Calculated properties

## GaNbO4 (P2/c, #13)
HSE06 results
average distance between Ga and its 6 nearest neighbours: 1.995 Å